| crystal | space group | system | theory | result |
|---|---|---|---|---|
| tetragonal BaTa8C8 | P-42m, #111 | - | r²SCAN | net magnetization 0.00 Bohr magnetons per atom |
| NiPt3 | P-1 | - | r²SCAN | atomic volume 14.4 Å3/atom |
| tetragonal CdSnBi2 | I-42d, #122 | (114) surface | r²SCAN+rVV10 | surface energy 0.50 J/m² |
| tetragonal GaZr4N4 | P4mm, #99 | neutral vacancy on the Ga sublattice | r²SCAN | vacancy-induced change in total magnetic moment 0.00 μ_B |